## PdSi₃As₂ in #1
r²SCAN results
bulk modulus divided by modulus of rigidity: 1.59
speed of sound (longitudinal): 6.10 km s⁻¹
shear-wave speed cs: 3.56 km s⁻¹
average speed of sound: 3.95 km s⁻¹
θD: 443 K
glass limit of κ_lat: 1.0 W m⁻¹ K⁻¹

## C₁₀H₇Cu₃I₂N₂S in #12
r²SCAN+rVV10 results
bulk modulus divided by modulus of rigidity: 2.35
speed of sound (longitudinal): 3.08 km s⁻¹
shear-wave speed cs: 1.60 km s⁻¹
average speed of sound: 1.79 km s⁻¹
θD: 227 K
glass limit of κ_lat: 0.63 W m⁻¹ K⁻¹